Computed values

Dy2CdTe4 [Fd-3m] by r²SCAN+rVV10 (remark: may be too low, without LO-TO splitting) -> highest phonon frequency 171 cm-1
orthorhombic BaLaCuTeS2 [Cmcm], conduction-band electrons by r²SCAN with spin–orbit coupling -> Seebeck coefficient at 600 K (doping 1e+18 per cm³) -560 μV/K, Seebeck coefficient at 600 K (doping 1e+19 per cm³) -363 μV/K, Seebeck coefficient at 600 K (doping 1e+20 per cm³) -176 μV/K, Seebeck coefficient at 600 K (doping 1e+21 per cm³) -48 μV/K
tetragonal Rb2(N3)I [P4/mbm], holes by r²SCAN with spin–orbit coupling -> Seebeck coefficient at 900 K (doping 1e+18 per cm³) 801 μV/K, Seebeck coefficient at 900 K (doping 1e+19 per cm³) 603 μV/K, Seebeck coefficient at 900 K (doping 1e+20 per cm³) 404 μV/K, Seebeck coefficient at 900 K (doping 1e+21 per cm³) 205 μV/K
monoclinic BaAu2GeSe2S2 [C2], conduction-band electrons by r²SCAN with spin–orbit coupling (remark: The undoped crystal's own electrons and holes change the coefficient by 10 μV/K or more up to 10¹⁸ per cm³ at 900 K, and the second set's often at heavier doping and lower temperature too. Those values hang on the gap, and on giving electrons and holes the same relaxation time. r2SCAN usually makes a gap too narrow. HSE06 gives these bands a gap of 1.38 eV) -> Seebeck coefficient at 900 K (doping 1e+18 per cm³) -552 μV/K, Seebeck coefficient at 900 K (doping 1e+19 per cm³) -397 μV/K, Seebeck coefficient at 900 K (doping 1e+20 per cm³) -210 μV/K, Seebeck coefficient at 900 K (doping 1e+21 per cm³) -82 μV/K
orthorhombic Ba2ZnAs2 [Ibam] by HSE06 with spin–orbit coupling -> undoped Seebeck coefficient (a, 600 K) -72 μV/K, undoped Seebeck coefficient (a, 900 K) -56 μV/K, undoped Seebeck coefficient (b, 600 K) -613 μV/K, undoped Seebeck coefficient (b, 900 K) -521 μV/K, undoped Seebeck coefficient (c, 600 K) 254 μV/K, undoped Seebeck coefficient (c, 900 K) 274 μV/K
cubic Ta4C3N [Pm-3m] by r²SCAN -> highest mode slope 2.9 cm-1/GPa, highest mode Gruneisen parameter 1.62, least Gruneisen parameter of modes from 50 cm-1 1.3, bulk modulus 342 GPa
orthorhombic MgZnF4 [Pnc2] by r²SCAN -> rms displacement along one axis at 298 K (Mg) 0.081 Å, rms displacement along one axis at 298 K (Zn) 0.081 Å, rms displacement along one axis at 298 K (F) 0.096 Å
tetragonal Ba11In6O3 [I4/mcm] by r²SCAN -> rms displacement at 298 K (Ba, c) 0.137 Å, rms displacement at 298 K (Ba, perpendicular to c) 0.136 Å, rms displacement at 298 K (In, c) 0.143 Å, rms displacement at 298 K (In, perpendicular to c) 0.125 Å, rms displacement at 298 K (O, c) 0.139 Å, rms displacement at 298 K (O, perpendicular to c) 0.120 Å